| Compound | Space group | System | Functional | Remark | Surface energy [J/m2] |
|---|---|---|---|---|---|
| scandium iron germanide (ScFeGe) | #139 | (100) surface, 7.8 Å thick film | HSE06 | doubtful: it includes the strain energy of another functional's geometry | 1.64 |
| HfZrVN3 | Imm2 | (010) surface, 4.4 Å film | HSE06 | doubtful: it includes the strain energy of another functional's geometry | 1.53 |
| Ru2Ni | Cmcm | (001) surface, 8.4 Å film | r²SCAN | - | 2.51 |
| Sc-Ir-Co compound Sc6IrCo5 | #65 | (010) surface, 13.1 Å thick film | BEEF-vdW | doubtful: it includes the strain energy of another functional's geometry | 1.84 |
| Sc6SbSe5 | C2/m | (010) surface, 11.6 Å film | PBEsol | - | 0.96 |
| WPtAu | P4/nmm | (101) surface, 8.1 Å film | r²SCAN | - | 1.93 |
| magnesium ruthenium cobalt silicide (MgRuCoSi) | #216 | (110) surface, 8.2 Å thick film | vdW-DF-cx | doubtful: it includes the strain energy of another functional's geometry | 2.11 |
| zirconium bromide (ZrBr2) | #148 | (10-11) surface, 14.5 Å thick film | vdW-DF-cx | doubtful: it includes the strain energy of another functional's geometry | 0.10 |
| Ru-Fe-Ir compound Ru4FeIr4 | #139 | (101) surface, 10.2 Å thick film | PET-OMat-S (machine-learned potential) | - | 3.02 |
| Rh-Pt-Pd compound RhPt5Pd4 | #123 | (101) surface, 10.9 Å thick film | N12 | doubtful: it includes the strain energy of another functional's geometry | 1.97 |
| Ni2SnSb | Pmmn | (100) surface, 11.9 Å film | r²SCAN | - | 1.25 |
| YTaN2O | Pnma | (001) surface, 11.0 Å film | HSE06 | - | 1.70 |
| Mn-Fe-Pt compound MnFe2Pt | #139 | (100) surface, 3.6 Å thick film | r²SCAN | not the ground state; doubtful: it includes the strain energy of another functional's geometry | 1.92 |
| palladium cobalt nickel germanide (PdCo2NiGe2) | #156 | (11-20) surface, 8.0 Å thick film | r²SCAN | doubtful: it includes the strain energy of another functional's geometry | 1.33 |
| lanthanum palladium gold germanide (LaPdAuGe2) | #129 | (100) surface, 4.4 Å thick film | N12 | doubtful: it includes the strain energy of another functional's geometry | 1.08 |
| Hf5Ru4Ni | P4/mmm | (110) surface, 6.8 Å film | HSE06 | doubtful: it includes the strain energy of another functional's geometry | 2.37 |
| cesium gold bromide (Cs5AuBr4) | #139 | (100) surface, 10.2 Å thick film | r²SCAN | - | 0.19 |
| LaPd2Sn2 | C2/m | (010) surface, 6.8 Å film | r2SCAN+SOC | doubtful: it includes the strain energy of another functional's geometry | 1.21 |
| uranium arsenide (UAs) | #221 | (110) surface, 7.3 Å thick film | r²SCAN | doubtful: it includes the strain energy of another functional's geometry | 0.89 |
| HfCrFeAl | F-43m | (110) surface, 4.3 Å film | PBEsol | - | 2.25 |
| Ni-Ag-Al compound Ni3AgAl4 | #123 | (110) surface, 4.1 Å thick film | r2SCAN+rVV10 | - | 1.75 |
| manganese cobalt silicide (Mn2Co3Si) | #65 | (010) surface, 17.9 Å thick film | HSE06 | doubtful: it includes the strain energy of another functional's geometry | 1.88 |
| platinum nickel germanide (Pt5NiGe3) | #38 | (010) surface, 11.5 Å thick film | r2SCAN+rVV10 | - | 1.65 |
| calcium magnesium germanide (CaMgGe) | #62 | (100) surface, 14.8 Å thick film | HSE03+SOC | - | 0.84 |